compound  space group  system  theory  formation energy [eV]
In5AlN4As2  P3m1  neutral N vacancy (site 1 of 4), 36-atom cell, from the pure elements  DFT-PBEsol  0.52